Relaxed structures from a DFT study of these cases:
- an O vacancy with added NH near the interface of monoclinic HfO2(001) on amorphous SiO2
- an O vacancy near the interface of monoclinic HfO2(001) on amorphous SiO2

They can include metastable forms and reference structures, such as a clean host or a free molecule. Learned potentials proposed many of the starting structures, and made any amorphous part.

A periodic cell (HHf50NO177Si39, charge +3, net moment 1 μB), relaxed in r2SCAN:
268
Lattice="11.4649 0 0 0.1224 11.5557 0 0 0 26.6217" pbc="T T T"
O 0.542 4.075 0.039
O 10.507 1.825 0.065
O 2.919 8.64 0.099
O 7.939 8.84 0.124
O 3.497 11.324 0.131
O 5.994 4.148 0.169
O 1.231 6.724 0.228
O 2.781 2.27 0.519
O 0.601 9.287 0.494
O 7.428 0.274 0.624
O 9.624 5.249 0.578
Hf 5.676 11.347 0.686
O 5.558 6.79 0.813
Hf 3.591 6.757 0.912
Hf 10.006 8.993 0.953
Hf 0.759 2.223 1.209
Hf 7.716 4.521 1.178
Hf 9.131 0.774 1.361
Hf 4.576 3.144 1.452
Hf 0.142 5.577 1.577
Hf 2.401 10.074 1.561
O 8.259 2.732 1.719
Hf 6.847 7.961 1.677
O 1.19 0.302 1.78
O 3.54 4.889 1.754
O 5.815 9.669 1.851
O 10.637 7.346 2.009
O 5.416 1.424 2.372
O 10.111 10.68 2.394
O 0.898 3.752 2.542
O 7.773 6.115 2.465
O 3.286 8.312 2.571
O 10.782 1.738 2.713
O 6.242 4.028 2.74
O 8.602 8.646 2.716
O 3.846 10.925 2.804
O 1.627 6.255 2.873
O 8.133 0.576 3.259
O 3.489 2.827 3.252
O 10.348 5.116 3.256
O 1.236 9.717 3.278
O 5.912 7.567 3.5
Hf 7.107 2.29 3.644
Hf 0.315 11.542 3.641
Hf 2.572 4.62 3.725
Hf 9.5 6.953 3.708
Hf 4.822 9.312 3.752
Hf 3.951 1.012 4.045
Hf 10.835 3.34 4.138
Hf 1.759 7.919 4.137
Hf 8.653 10.302 4.073
Hf 6.302 5.664 4.156
O 1.917 0.752 4.427
O 6.636 10.044 4.426
O 8.82 3.046 4.465
O 4.302 5.383 4.464
O 11.22 7.551 4.584
O 5.854 1.303 5.028
O 10.534 10.532 5.046
O 1.282 3.616 5.111
O 8.205 5.912 5.114
O 3.64 8.227 5.172
O 11.126 1.453 5.324
O 6.564 3.764 5.346
O 2.05 6.053 5.439
O 8.93 8.374 5.366
O 4.357 10.699 5.365
O 3.576 2.018 5.918
O 8.266 11.282 5.917
O 10.473 4.355 5.972
O 1.358 8.954 5.96
O 5.945 6.558 6.053
Hf 1.569 1.719 6.279
Hf 8.454 4.047 6.32
Hf 10.831 8.612 6.338
Hf 6.272 10.948 6.282
Hf 3.924 6.339 6.368
Hf 9.885 0.409 6.693
Hf 5.307 2.723 6.699
Hf 0.742 5.048 6.784
Hf 7.694 7.325 6.765
Hf 3.102 9.636 6.758
O 8.941 2.225 7.113
O 4.338 4.502 7.136
O 6.68 9.095 7.076
O 2.132 11.429 7.076
O 11.303 6.846 7.25
O 6.195 1.03 7.657
O 1.631 3.343 7.719
O 10.874 10.269 7.66
O 8.561 5.636 7.768
O 3.985 7.931 7.78
O 0.08 1.285 7.942
O 4.767 10.504 7.947
O 6.987 3.617 7.974
O 9.332 8.189 8.019
O 2.43 5.902 8.056
O 8.821 0.087 8.516
O 4.257 2.396 8.553
O 2.015 9.281 8.595
O 11.15 4.71 8.656
O 6.653 7.02 8.692
Hf 7.89 1.866 8.884
Hf 3.309 4.172 8.947
Hf 5.671 8.787 8.914
Hf 1.06 11.1 8.872
Hf 10.213 6.517 9.068
Hf 4.686 0.57 9.286
Hf 9.37 9.826 9.332
Hf 0.119 2.878 9.354
Hf 7.09 5.184 9.417
Hf 2.463 7.487 9.43
O 2.688 0.192 9.73
O 7.383 9.572 9.68
O 9.611 2.446 9.866
O 5.061 4.872 9.861
O 0.501 7.125 9.96
O 11.26 10.096 10.237
O 6.56 0.832 10.259
O 2.025 3.102 10.301
O 8.95 5.376 10.398
O 4.39 7.698 10.422
O 0.426 0.98 10.524
O 7.305 3.285 10.526
O 5.146 10.19 10.515
O 2.771 5.56 10.655
O 9.618 7.954 10.712
O 4.288 1.554 11.118
O 8.957 10.963 11.117
O 2.124 8.815 11.211
O 11.266 3.779 11.309
Hf 2.267 1.247 11.476
O 6.691 6.067 11.532
Hf 9.2 3.643 11.595
Hf 4.707 5.842 11.648
Hf 7.063 10.49 11.566
Hf 11.46 8.358 11.705
Hf 10.585 0.03 11.842
Hf 6.122 2.196 11.8
Hf 4.035 9.281 11.913
Hf 1.588 4.495 11.998
O 7.369 8.738 12.311
Hf 8.348 7.048 12.373
O 4.954 3.833 12.51
N 3.059 11.054 12.456
O 1.557 7.282 12.624
O 9.634 1.659 12.83
O 10.924 9.907 12.756
O 7.199 0.677 12.89
O 2.525 2.845 12.879
O 7.607 3.086 13.033
O 0.744 0.63 13.119
O 9.404 4.965 13.073
O 10.437 7.173 13.139
O 4.159 7.639 13.1
O 5.408 10.532 13.085
O 3.19 5.426 13.243
O 0.574 5.138 13.538
H 3.003 11.017 13.475
Si 3.986 3.051 13.597
O 4.8 1.585 13.656
Si 8.236 1.724 13.675
Si 2.778 6.934 13.677
Si 10.582 5.703 13.922
Si 5.091 0.051 14.306
O 8.071 6.95 14.338
O 1.569 9.881 14.307
Si 0.794 11.345 14.517
O 3.841 3.54 15.075
O 2.341 7.466 15.133
O 3.935 11.065 15.103
O 10.764 11.102 15.101
O 8.189 1.72 15.289
O 6.201 0.214 15.43
O 10.462 5.418 15.504
O 8.952 9.152 15.479
Si 1.593 8.848 15.588
O 1.545 0.492 15.704
Si 8.233 7.703 15.754
O 11.501 8.687 15.948
Si 10.313 9.814 16.017
Si 6.895 1.41 16.281
O 5.958 2.738 16.404
O 6.782 7.896 16.403
Si 2.902 11.191 16.351
Si 4.588 3.623 16.51
O 2.415 9.676 16.722
O 4.788 5.202 16.75
O 9.08 6.943 16.93
Si 10.298 5.888 17.062
O 0.213 6.587 17.532
O 10.158 10.326 17.515
O 3.455 0.401 17.575
O 3.525 3.038 17.558
O 4.596 7.756 17.648
O 7.206 0.834 17.747
Si 6.105 8.367 17.783
Si 4.241 6.191 17.929
O 6.336 9.956 17.854
O 2.666 6.021 18.132
O 10.032 4.738 18.209
Si 3.086 1.752 18.419
O 1.508 1.718 18.712
Si 1.238 6.392 18.768
Si 7.024 11.117 18.751
Si 10.043 10.602 19.097
O 5.05 5.699 19.236
O 6.696 7.753 19.175
O 10.744 0.388 19.432
O 8.453 10.724 19.42
O 1.346 7.75 19.614
O 3.983 1.784 19.739
Si 10.728 4.414 19.682
O 0.681 5.2 19.703
Si 0.374 1.489 19.856
O 10.741 9.393 19.922
O 5.916 11.404 19.885
O 11.008 2.859 19.967
Si 6.196 6.489 20.053
O 7.445 5.532 20.35
Si 0.727 8.936 20.493
O 1.805 10.157 20.463
Si 4.807 0.808 20.723
O 9.837 4.9 20.949
O 1.158 1.029 21.223
O 5.502 6.871 21.481
O 3.656 0.023 21.585
O 5.832 1.711 21.573
Si 8.368 5.032 21.575
Si 2.175 11.264 21.6
O 5.235 4.227 21.939
O 0.555 8.481 22.047
O 7.767 3.601 22.118
Si 6.26 3.039 22.355
Si 5.035 5.728 22.524
O 8.323 6.142 22.789
O 3.532 5.879 23.043
O 1.695 10.624 23.042
Si 0.759 9.318 23.41
O 6.078 2.591 23.92
O 5.963 5.812 23.859
Si 7.366 6.549 24.042
O 10.79 9.758 24.007
O 10.154 0.673 24.31
O 1.628 4.887 24.349
O 7.125 8.119 24.302
O 11.362 2.941 24.382
Si 3.179 5.248 24.492
O 8.283 10.396 24.5
O 3.632 1.38 24.65
O 1.373 8.379 24.588
O 3.993 3.886 24.841
O 10.586 5.391 24.769
Si 9.815 10.747 24.796
Si 4.809 2.514 24.881
Si 0.319 4.356 25.047
Si 11.133 1.579 25.169
Si 7.282 9.395 25.29
O 8.051 5.955 25.424
O 1.154 1.01 25.668
O 3.519 6.249 25.673
O 5.945 10.179 25.718
Si 9.629 6.148 25.808
Si 2.772 1.057 25.98
O 10.11 7.65 26.028
Si 1.423 8.201 26.181
O 5.286 2.003 26.393
O 9.959 10.767 26.43

A periodic cell (HHf50NO177Si39, charge +3, net moment 1 μB), relaxed in r2SCAN:
268
Lattice="11.4649 0 0 0.1224 11.5557 0 0 0 26.6217" pbc="T T T"
O 0.553 4.055 0.037
O 10.503 1.784 0.114
O 1.247 6.705 0.111
O 2.947 8.613 0.1
O 7.962 8.782 0.105
O 3.461 11.3 0.081
O 6.168 4.123 0.309
O 2.802 2.265 0.547
O 9.674 5.245 0.523
O 0.635 9.255 0.491
O 7.469 0.2 0.633
O 5.386 6.972 0.747
Hf 5.695 11.361 0.68
Hf 10.018 8.97 0.971
Hf 3.503 6.776 1.124
Hf 0.796 2.18 1.212
Hf 7.786 4.431 1.227
Hf 9.141 0.73 1.402
Hf 4.752 3.147 1.403
Hf 2.434 10.084 1.544
Hf 0.118 5.504 1.587
Hf 6.82 7.926 1.635
O 1.207 0.269 1.784
O 8.327 2.63 1.817
O 3.642 4.85 1.774
O 5.874 9.672 1.891
O 10.696 7.306 2.004
O 5.491 1.404 2.387
O 7.761 6.118 2.435
O 10.155 10.634 2.414
O 0.928 3.735 2.541
O 3.307 8.322 2.581
O 8.628 8.609 2.71
O 10.841 1.699 2.753
O 6.325 3.973 2.824
O 1.733 6.249 2.753
O 3.882 10.924 2.784
O 10.346 5.059 3.216
O 8.165 0.505 3.295
O 3.565 2.81 3.276
O 1.263 9.689 3.264
O 5.901 7.525 3.474
Hf 7.162 2.237 3.68
Hf 2.627 4.561 3.697
Hf 9.508 6.927 3.696
Hf 4.876 9.309 3.746
Hf 0.349 11.505 3.663
Hf 3.986 1.003 4.047
Hf 6.346 5.637 4.147
Hf 1.765 7.894 4.125
Hf 8.693 10.25 4.096
Hf 10.876 3.286 4.161
O 1.952 0.725 4.438
O 8.871 2.993 4.518
O 4.339 5.358 4.454
O 6.679 9.983 4.465
O 11.235 7.49 4.581
O 5.882 1.265 5.052
O 1.319 3.571 5.112
O 8.239 5.885 5.101
O 3.655 8.193 5.146
O 10.57 10.495 5.066
O 11.161 1.421 5.36
O 6.607 3.735 5.386
O 2.064 6.016 5.39
O 8.963 8.341 5.375
O 4.39 10.666 5.356
O 1.371 8.922 5.91
O 8.301 11.254 5.939
O 3.612 1.952 5.971
O 10.504 4.352 5.967
O 5.979 6.54 6.047
Hf 1.603 1.653 6.316
Hf 8.486 4.019 6.339
Hf 3.959 6.308 6.322
Hf 10.861 8.585 6.35
Hf 6.301 10.934 6.29
Hf 9.925 0.377 6.731
Hf 5.345 2.703 6.711
Hf 3.117 9.593 6.724
Hf 0.769 5.008 6.767
Hf 7.716 7.311 6.774
O 4.342 4.469 7.116
O 6.712 9.087 7.108
O 2.118 11.345 7.07
O 8.994 2.215 7.156
O 11.353 6.824 7.274
O 6.221 1.004 7.673
O 1.657 3.309 7.724
O 10.886 10.232 7.677
O 8.587 5.634 7.769
O 4.027 7.891 7.75
O 4.766 10.485 7.946
O 0.118 1.219 7.989
O 7.019 3.606 7.988
O 2.454 5.872 7.999
O 9.354 8.159 8.035
O 8.82 0.071 8.533
O 1.979 9.155 8.487
O 4.375 2.429 8.622
O 11.197 4.689 8.676
O 6.659 7.018 8.698
Hf 7.903 1.856 8.905
Hf 3.33 4.128 8.937
Hf 5.673 8.785 8.91
Hf 1.139 10.979 8.948
Hf 10.239 6.495 9.077
Hf 4.701 0.549 9.288
Hf 2.471 7.382 9.326
Hf 9.353 9.819 9.338
Hf 0.129 2.819 9.361
Hf 7.099 5.181 9.415
O 2.695 0.404 9.597
O 7.368 9.563 9.716
O 5.058 4.92 9.837
O 9.617 2.415 9.903
O 0.547 7.184 10.004
O 11.184 10.071 10.244
O 6.568 0.846 10.28
O 2.037 3.048 10.31
O 8.966 5.341 10.366
O 4.254 7.724 10.427
O 7.302 3.295 10.54
O 5.136 10.186 10.516
O 0.431 0.943 10.568
O 2.738 5.519 10.59
O 9.607 7.914 10.729
O 2.209 9.768 10.829
O 4.291 1.441 11.199
O 8.949 10.968 11.158
O 11.268 3.732 11.323
Hf 2.273 1.238 11.492
O 6.687 6.102 11.517
Hf 9.202 3.649 11.606
Hf 4.693 5.882 11.634
Hf 7.04 10.514 11.586
Hf 11.437 8.389 11.713
Hf 6.109 2.214 11.806
Hf 10.574 0.075 11.879
Hf 3.992 9.291 11.905
Hf 1.592 4.467 11.969
N 2.426 10.659 11.955
Hf 8.318 7.083 12.385
O 7.356 8.781 12.362
O 4.915 3.876 12.473
O 1.864 7.844 12.464
H 1.829 10.335 12.722
O 11.003 9.958 12.768
O 7.163 0.697 12.899
O 9.604 1.678 12.862
O 2.525 2.861 12.899
O 7.591 3.11 13.049
O 9.417 5.043 13.028
O 5.268 10.608 13.039
O 3.11 5.565 13.13
O 4.312 7.659 13.104
O 0.73 0.772 13.223
O 10.439 7.28 13.171
O 0.588 5.316 13.394
Si 3.985 3.105 13.598
Si 2.8 7.106 13.569
O 4.806 1.663 13.68
Si 8.198 1.737 13.691
Si 10.598 5.78 13.879
Si 4.988 0.095 14.286
O 8.045 6.96 14.341
O 1.527 10.052 14.381
Si 0.743 11.501 14.619
O 3.856 3.689 15.043
O 2.316 7.572 15.042
O 3.772 11.238 15.033
O 10.69 11.174 15.111
O 8.124 1.698 15.299
O 6.11 0.187 15.417
O 10.51 5.444 15.452
O 8.925 9.167 15.473
Si 1.575 8.929 15.573
Si 8.208 7.717 15.754
O 1.432 0.577 15.881
O 11.485 8.753 15.943
Si 10.276 9.857 16.01
Si 6.82 1.378 16.27
O 5.897 2.716 16.389
O 6.77 7.895 16.433
Si 2.849 11.253 16.369
Si 4.567 3.651 16.504
O 2.426 9.713 16.721
O 4.825 5.204 16.824
O 9.067 6.93 16.897
Si 10.299 5.899 17.012
O 3.464 3.05 17.502
O 0.179 6.637 17.508
O 10.103 10.346 17.514
O 3.47 0.415 17.587
O 4.565 7.763 17.649
O 7.153 0.821 17.736
Si 6.075 8.36 17.806
Si 4.195 6.206 17.946
O 6.316 9.944 17.881
O 10.041 4.729 18.138
O 2.613 6.029 18.067
Si 3.078 1.775 18.406
O 1.506 1.723 18.715
Si 1.207 6.428 18.734
Si 6.994 11.12 18.762
Si 10.015 10.628 19.094
O 6.629 7.741 19.213
O 4.907 5.745 19.318
O 10.72 0.413 19.417
O 8.427 10.75 19.436
Si 10.703 4.434 19.63
O 1.351 7.79 19.572
O 3.994 1.843 19.716
O 0.638 5.251 19.682
Si 0.353 1.512 19.84
O 10.999 2.888 19.935
O 10.728 9.419 19.909
O 5.884 11.42 19.89
Si 6.106 6.489 20.095
O 7.334 5.486 20.333
O 1.787 10.202 20.436
Si 0.725 8.968 20.459
Si 4.786 0.848 20.71
O 9.769 4.911 20.865
O 1.118 1.066 21.22
Si 8.318 5.032 21.528
O 3.622 0.076 21.564
O 5.818 1.732 21.569
O 5.462 6.863 21.552
Si 2.146 11.308 21.58
O 5.19 4.219 22.03
O 0.575 8.492 22.01
O 7.741 3.615 22.13
Si 6.245 3.034 22.389
Si 5.037 5.723 22.615
O 8.304 6.178 22.705
O 1.666 10.66 23.017
O 3.552 5.869 23.209
Si 0.76 9.335 23.37
O 6.084 2.545 23.942
O 6.004 5.814 23.911
Si 7.406 6.578 24
O 10.781 9.711 23.982
O 10.166 0.619 24.329
O 1.683 4.56 24.306
O 7.125 8.14 24.258
O 11.178 2.931 24.419
O 1.429 8.421 24.541
O 8.287 10.389 24.519
O 3.551 1.47 24.6
Si 3.155 5.094 24.563
O 10.72 5.467 24.741
Si 9.826 10.697 24.805
Si 4.841 2.447 24.935
O 4.145 3.915 25.048
Si 0.302 4.292 25.042
Si 11.094 1.554 25.207
O 8.151 6.005 25.337
Si 7.284 9.378 25.292
O 1.148 1.073 25.692
O 5.949 10.148 25.738
O 3.184 6.157 25.805
Si 9.699 6.168 25.771
Si 2.788 1.086 25.979
O 10.192 7.662 26.027
Si 1.469 8.24 26.126
O 5.239 1.798 26.392
O 9.997 10.705 26.434

A periodic cell (HHf50NO177Si39, charge +3, net moment 1 μB), relaxed in r2SCAN:
268
Lattice="11.4649 0 0 0.1224 11.5557 0 0 0 26.6217" pbc="T T T"
O 3.438 11.323 0.05
O 10.521 1.843 0.109
O 0.528 4.085 0.054
O 2.877 8.652 0.108
O 7.96 8.825 0.116
O 1.18 6.746 0.236
O 6.218 4.164 0.28
O 2.794 2.288 0.488
O 9.661 5.319 0.503
O 0.579 9.343 0.484
O 7.397 0.334 0.663
O 5.459 7.02 0.766
Hf 5.501 11.401 0.776
Hf 3.544 6.782 0.958
Hf 10.008 8.998 0.978
Hf 0.822 2.254 1.196
Hf 7.816 4.487 1.227
Hf 4.769 3.216 1.325
Hf 9.244 0.788 1.429
Hf 2.386 10.1 1.539
Hf 0.151 5.581 1.569
O 3.644 4.891 1.74
Hf 6.854 7.963 1.664
O 1.202 0.321 1.77
O 8.33 2.651 1.781
O 5.912 9.716 1.895
O 10.665 7.362 2.014
O 5.538 1.446 2.315
O 10.185 10.687 2.423
O 0.946 3.77 2.54
O 7.781 6.162 2.458
O 3.314 8.388 2.58
O 10.82 1.744 2.728
O 8.649 8.672 2.733
O 3.949 11.011 2.659
O 6.342 4.017 2.807
O 1.724 6.276 2.812
O 3.611 2.854 3.202
O 10.343 5.111 3.216
O 8.165 0.545 3.252
O 1.283 9.749 3.281
O 5.928 7.588 3.502
Hf 0.256 0.013 3.661
Hf 7.194 2.3 3.668
Hf 2.676 4.62 3.672
Hf 9.538 6.977 3.712
Hf 4.882 9.35 3.72
Hf 4.013 1.067 4.004
Hf 10.907 3.366 4.142
Hf 1.815 7.931 4.125
Hf 8.715 10.305 4.096
Hf 6.364 5.691 4.154
O 1.991 0.798 4.392
O 8.902 3.024 4.511
O 4.365 5.41 4.463
O 6.702 10.035 4.46
O 11.271 7.552 4.585
O 5.903 1.329 5.011
O 1.356 3.651 5.081
O 8.262 5.942 5.11
O 10.591 10.567 5.059
O 3.695 8.258 5.16
O 11.203 1.484 5.336
O 4.401 10.737 5.306
O 6.65 3.797 5.373
O 2.109 6.1 5.41
O 9.001 8.408 5.392
O 3.643 2.067 5.884
O 10.546 4.426 5.938
O 1.412 8.993 5.921
O 8.323 11.356 5.914
O 6.008 6.616 6.05
Hf 1.645 1.767 6.267
Hf 8.53 4.083 6.329
Hf 10.906 8.646 6.345
Hf 6.328 10.986 6.259
Hf 3.981 6.4 6.351
Hf 9.95 0.439 6.707
Hf 5.365 2.775 6.684
Hf 3.152 9.676 6.725
Hf 0.816 5.103 6.755
Hf 7.745 7.373 6.774
O 2.18 11.466 7.031
O 4.407 4.558 7.104
O 6.785 9.169 7.108
O 9.078 2.291 7.181
O 11.395 6.908 7.284
O 6.274 1.081 7.647
O 10.933 10.307 7.648
O 1.681 3.398 7.679
O 8.63 5.693 7.753
O 4.056 7.992 7.774
O 4.835 10.556 7.905
O 0.149 1.314 7.96
O 7.076 3.653 7.973
O 2.494 5.966 8.035
O 9.405 8.222 8.084
O 8.865 0.104 8.531
O 4.321 2.457 8.517
O 2.05 9.324 8.526
O 11.181 4.756 8.612
O 6.724 7.086 8.678
Hf 7.966 1.909 8.902
Hf 3.395 4.267 8.917
Hf 5.736 8.854 8.924
Hf 1.133 11.13 8.86
Hf 10.305 6.572 9.096
Hf 4.801 0.619 9.227
Hf 0.154 2.944 9.317
Hf 7.19 5.25 9.38
Hf 2.557 7.577 9.444
Hf 9.423 9.862 9.374
O 2.776 0.298 9.641
O 5.172 4.955 9.793
O 7.433 9.588 9.77
O 9.685 2.358 9.985
O 0.59 7.142 10.036
O 2.042 3.25 10.225
O 11.28 10.244 10.212
O 6.639 0.885 10.26
O 9.044 5.407 10.352
O 4.486 7.792 10.401
O 7.393 3.361 10.519
O 5.157 10.264 10.521
O 0.543 1.103 10.561
O 2.912 5.636 10.616
O 9.783 8.008 10.851
O 4.381 1.679 11.005
O 11.278 3.897 11.232
O 2.198 8.87 11.154
O 9.005 10.979 11.197
Hf 2.437 1.465 11.321
O 6.812 6.188 11.497
Hf 9.232 3.729 11.6
Hf 4.823 5.924 11.577
Hf 7.061 10.538 11.624
Hf 10.589 0.231 11.721
Hf 6.179 2.279 11.799
Hf 0.226 8.298 11.808
Hf 3.983 9.335 11.924
Hf 1.535 4.682 11.969
N 2.864 11.12 12.264
O 5.076 3.969 12.404
O 7.448 8.842 12.445
Hf 8.425 7.133 12.468
O 1.582 6.838 12.578
O 11.333 10.164 12.688
O 2.545 2.972 12.772
O 7.212 0.739 12.887
O 9.654 1.724 12.895
O 7.653 3.157 13.047
O 4.11 7.584 13.009
O 9.427 5.086 13.058
O 5.296 10.688 13.052
O 3.346 5.256 13.288
O 10.591 7.213 13.295
O 0.553 0.676 13.383
O 4.84 1.836 13.503
Si 3.969 3.397 13.516
O 0.503 4.817 13.63
Si 2.817 6.765 13.636
Si 8.224 1.775 13.701
H 0.567 1.434 13.986
Si 10.654 5.668 13.988
O 1.566 9.383 14.107
Si 4.897 0.302 14.176
Si 0.502 10.712 14.253
O 8.039 6.916 14.388
O 3.434 0.042 14.762
O 10.517 10.414 14.954
O 3.816 3.509 15.079
O 2.452 7.18 15.139
O 8.065 1.709 15.303
O 5.923 0.317 15.401
O 10.501 5.429 15.572
Si 1.827 8.626 15.563
O 1.207 11.411 15.63
Si 8.115 7.321 15.95
O 9.167 8.536 16.122
Si 2.73 11.159 16.093
Si 6.745 1.412 16.277
O 0.385 8.565 16.255
Si 10.462 9.45 16.263
O 2.888 9.554 16.346
O 6.652 7.748 16.433
O 5.876 2.769 16.509
Si 4.472 3.605 16.551
O 4.621 5.184 16.819
O 8.602 6.18 17.015
Si 10.098 5.586 17.154
O 3.138 0.4 17.362
O 3.363 3.006 17.549
O 4.418 7.73 17.639
O 10.395 10.335 17.584
O 7.101 0.749 17.693
O 11.21 6.573 17.804
Si 5.941 8.296 17.769
O 6.233 9.878 17.791
Si 3.989 6.19 17.938
O 2.382 6.08 17.994
O 10.09 4.311 18.183
Si 2.918 1.675 18.343
Si 6.967 11.018 18.683
O 1.369 1.698 18.766
Si 1.007 6.354 18.807
Si 10.034 10.559 19.136
O 6.495 7.699 19.18
O 4.714 5.736 19.313
O 8.418 10.611 19.284
O 10.647 0.355 19.599
O 3.911 1.562 19.586
Si 10.688 4.26 19.729
O 0.622 5.085 19.73
O 1.223 7.67 19.694
O 5.926 11.293 19.881
Si 0.324 1.421 19.984
Si 5.974 6.439 20.05
O 10.662 9.35 20.012
O 10.985 2.78 20.257
O 7.212 5.435 20.265
O 1.765 10.072 20.501
Si 4.779 0.717 20.645
Si 0.649 8.884 20.561
O 9.679 4.911 20.814
O 1.186 0.945 21.287
O 5.758 1.727 21.428
Si 8.22 5.028 21.465
O 5.398 6.839 21.52
Si 2.199 11.176 21.623
O 3.798 11.487 21.567
O 5.154 4.192 21.996
O 7.689 3.596 22.075
O 0.473 8.461 22.12
Si 6.197 2.99 22.308
Si 4.993 5.695 22.585
O 8.211 6.204 22.621
O 1.748 10.555 23.078
O 3.511 5.821 23.154
Si 0.757 9.305 23.458
O 6.052 2.441 23.846
O 5.972 5.812 23.876
Si 7.36 6.6 23.955
O 10.836 9.819 24.109
O 7.047 8.16 24.282
O 10.094 0.71 24.35
O 11.178 3.009 24.414
O 1.746 4.574 24.396
O 8.288 10.376 24.489
O 3.538 1.431 24.552
Si 3.232 5.137 24.593
O 1.362 8.336 24.602
O 10.77 5.547 24.747
Si 9.791 10.78 24.828
Si 4.832 2.409 24.871
O 4.184 3.877 25.007
Si 0.335 4.357 25.054
Si 11.082 1.629 25.185
O 8.175 6.045 25.256
Si 7.283 9.395 25.303
O 1.122 1.085 25.639
O 3.432 6.195 25.747
Si 9.704 6.231 25.741
O 6.024 10.275 25.811
Si 2.753 1.104 25.924
O 10.161 7.738 26.016
Si 1.381 8.214 26.192
O 5.227 1.808 26.356
O 9.85 10.828 26.483
